| Compound | Space group | Theory | Magnetic moment [μB per atom] |
|---|---|---|---|
| ThPa8Co6 | No. 148 | r2SCAN meta-GGA | 0.00 |
| UHgP | No. 194 | DFT (PBE) | 0.94 |
| n = 2 Ruddlesden–Popper Sr3Ti2O7 | - | DFT (PBE) | 0.00 |
| Zr2FeP2 | No. 186 | r2SCAN+rVV10 | 0.00 |
| KMg2Zn2P3 | No. 166 | LAK | 0.00 |
| Ba2FeSbO6 | P3m1 | r2SCAN meta-GGA | 0.00 |
| K4CuO2I2 | No. 69 | r2SCAN+rVV10 | 0.00 |
| Rb2CuFeCl6 | No. 225 | r2SCAN+U+rVV10 | 0.00 |
| Mn2TlAsTe | No. 107 | HSE06 hybrid DFT | 0.00 |
| TiRh2Be | No. 123 | r2SCAN meta-GGA | 0.00 |
| Rb3AgSn4 | No. 59 | DFT (PBE) | 0.00 |
| dilithium iron tetrachloride (Li2FeCl4) | No. 65 | r2SCAN+rVV10 | 0.00 |